Computed values

formula & symmetry & system & functional & remark & result \\
\hline
the transition state for diffusion of S into the Si-terminated IrSi(011) surface & - & axes b < a < c, 1.3 S atoms/nm², between its most stable site on the surface and that up to 2.15 Å deep & rev-vdW-DF2 & a whole plane shifted sideways, so it may depend on the slab's size; the saddle leads to a state with a displaced host atom & height of S above the clean surface's top atoms -1.62 Å; distance from S to the nearest Si 2.19 Å; distance from S to the nearest Ir 2.24 Å; Bader charge of S -0.87 e \\
pristine Rh(111) & - & band of the Rh-C stretch of C bonded to Ni, O and Rh (mixed with the skeletal bend at Ni bonded to three C and three Rh; one mode per cell) at the reacting site after the step Ni(CO)4 → Ni(CO)3* + CO*, cell area 1.0 nm² & r²SCAN+rVV10 & such values missed their lab check in r2SCAN+rVV10; the product may have lower forms & harmonic wavenumber 451 cm-1 \\
GaP (F-43m) with Se replacing 3.12% of the P atoms (7.7×10²⁰ cm⁻³) & - & non-SOC calculation, ordered array of neutral impurities, host at its undoped r2SCAN lattice constants & DFT-r2SCAN & not checked against measurements; the sampled k-points may miss some valleys & Fermi level above the conduction band edge (undoped host with as many electrons in jellium) 0.216 eV \\
H2 adsorbed on Mo(110) precovered with 1.7 PhMe per nm² & - & 1.75 nm² cell & rev-vdW-DF2 & the search may have missed a lower arrangement of the layer; a rough estimate, and no saddle & energy to press the molecule through the layer, relative to the gas 0.35 eV \\
oxygen vacancy in amorphous mixed In–W oxide, metal ratio In:W = 5:1 & - & site-averaged & HSE06 (relaxed in HSE06) + transition-state theory with r²SCAN prefactors & a learned potential made the glass; not checked against measurements & log10 of the lowest-barrier hop's rate per second (charge +2, the vacancy moves, at 100 °C) 4.2; log10 of the lowest-barrier hop's rate per second (charge +2, the vacancy moves, at 250 °C) 6.7; log10 of the lowest-barrier hop's rate per second (charge +2, the vacancy moves, at 400 °C) 8.0 \\
interstitial O near the interface of amorphous Al2O3 on amorphous SiO2 & - & 0.1 Å into the amorphous SiO2 from interface 2, bonded to 1 Al + 1 O at charge +1, bonded to 3 Al at charge -2 & HISS & one site in one model; shallow levels aren't counted & stable charge with the Fermi level at the VBM of amorphous Al2O3 1 e; stable charge with the Fermi level at the CBM of amorphous Al2O3 -2 e \\
Ga vacancy near the SiO$_{2}$ interface on both polar faces of GaN & - & interface 1: Ga-polar GaN(0001) against SiO$_{2}$, site 3.3 Å into GaN with 4 N neighbours & TASK & one site in one model; the defect moves or rebonds away from this site; the same calculation in HSE06 missed its lab check & transition level above valence band of GaN (+3/+2) 0.80 eV; transition level above valence band of GaN (+2/0) 0.00 eV \\
LiNbO3-type LiTaO$_{3}$ & - & nickel incorporated on the tantalum sublattice (Ni$_\text{Ta}$) & DFT-r2SCAN & - & distance from the Ni atom to its nearest neighbour, O (charge -1) 1.89 Å; displacement of the Ni atom from the lattice site (charge -1) 0.09 Å; distance from the Ni atom to its nearest neighbour, O (charge -2) 1.92 Å; displacement of the Ni atom from the lattice site (charge -2) 0.09 Å; distance from the Ni atom to its nearest neighbour, O (charge -3) 2.03 Å; displacement of the Ni atom from the lattice site (charge -3) 0.10 Å \\
vitreous La$_{2}$O$_{3}$ & - & reaction La-O + H2 → La-H + H-O of one molecule with one La-O bond, at the bond with the lowest-energy activated complex found & PBE0-D3(BJ) on r²SCAN+rVV10 geometries & barely checked against measurements; a learned potential made the glass; probably about 0.2 eV too low, to judge by coupled cluster on molecules; the search is unsure in glasses with a metal; not counting bonds whose product is barely a minimum; the attacked bond doesn't fully break & activation barrier (from the molecule's lowest state beside the bond) 0.11 eV \\
ferroelectric orthorhombic HfO$_{2}$ & - & pair made of silicon incorporated on the hafnium sublattice and carbon incorporated on the oxygen sublattice (Si$_\text{Hf}$–C$_\text{O}$), charge +1, spin 1/2, on the O site with 4 Hf at a mean 2.18 Å, about C1 symmetry, nucleus: Hf with 7 O at 2.03 to 2.27 Å, 3.47 Å from the atom with the most spin & r²SCAN on HSE06 geometries & the electron may be partly the host's own; the isotropic part lacks core polarization & isotropic ¹⁷⁷Hf hyperfine coupling a 15.0 MHz; axial ¹⁷⁷Hf hyperfine coupling b (A∥ = a + 2b) 1.10 MHz \\
amorphous mixed oxide of indium, gallium and zinc in the atomic proportions 2:1:3 & - & Ga atom (bonded to 4 O; 2.84 Å from the defect) at interstitial H (charge +1; as a hydroxyl; nearest metals Ga at 2.5 Å, In at 2.5 Å, Ga at 2.8 Å, Zn at 2.9 Å and In at 2.9 Å) & LAK on r²SCAN geometries & such values missed their lab check; a learned potential made the glass & quadrupole coupling C_Q of ⁷¹Ga -11.8 MHz \\
amorphous In-Zn oxide (In:Zn = 1:1) & - & O atom (bonded to 2 In and 2 Zn; 3.62 Å from the defect) at an O vacancy with one H 4.1 Å away (charge -1; as H on metal; the missing O was bonded to 2 In and 2 Zn; the metals nearest to the vacant site are Zn at 1.6 Å, In at 1.8 Å, In at 2.5 Å, In at 3.1 Å and Zn at 3.3 Å) & LAK on r²SCAN geometries & such values missed their lab check; a learned potential made the glass; metals trap two of the electrons, and in HSE06 such forms are almost never as stable as charge +1 & quadrupole coupling C_Q of ¹⁷O 1.75 MHz \\
gaseous SeCl4 & - & name: selenium tetrachloride & binary-encounter-Bethe (BEB) theory on G0W0 levels//ωB97X-D3(BJ) & not checked against measurements & total electron-impact ionization cross section at 12 eV 0.507 Å²; total electron-impact ionization cross section at 15 eV 2.83 Å²; total electron-impact ionization cross section at 20 eV 7.19 Å²; total electron-impact ionization cross section at 30 eV 12.9 Å²; total electron-impact ionization cross section at 50 eV 17.3 Å²; total electron-impact ionization cross section at 70 eV 17.8 Å² \\
GaN(0001), with three F for every four top Ga atoms, after replacing 1.9 N per nm² by 3 F each & - & 1.05 nm² cell & r²SCAN+rVV10 & from a provisional projection; the polar slab has an unscreened field & mean F-Ga ICOHP (added F bonded to 2 Ga) -3.92 eV; mean F-Ga bond order ICOBI (added F bonded to 2 Ga) 0.35 \\
beta-Ga2O3 & C2/m & C on O's site next to Zr on Ga's site, charge -1, on the Ga site with 6 O at 1.94 to 2.08 Å and the O site with 4 Ga at 1.87 to 2.08 Å & DFT-r2SCAN & such values missed their lab check, which had only other elements & initial-state Ga 2p binding-energy shift from the perfect crystal (one atom 2.3 Å from the defect's centre) -0.73 eV; initial-state Ga 2p binding-energy shift from the perfect crystal (one atom 2.4 Å from the defect's centre) -0.71 eV; initial-state Ga 2p binding-energy shift from the perfect crystal (one atom 2.6 Å from the defect's centre) -1.05 eV \\
beta-Si$_{3}$N$_{4}$ & - & iridium incorporated on the silicon sublattice (Ir$_\text{Si}$), direction-averaged, defect charge +1, carrier-phonon scattering not included & r²SCAN + T-matrix and Boltzmann transport & this method missed its lab check on dopants that give free carriers; the defect's scattering is probably a little low; this method makes the pure crystal's conductivity far too high & lattice thermal conductivity at 300 K (1e17 defects/cm³) 203 W/(m K); lattice thermal conductivity at 300 K (1e18 defects/cm³) 188 W/(m K); lattice thermal conductivity at 300 K (1e19 defects/cm³) 132 W/(m K); lattice thermal conductivity at 300 K (1e20 defects/cm³) 52.2 W/(m K) \\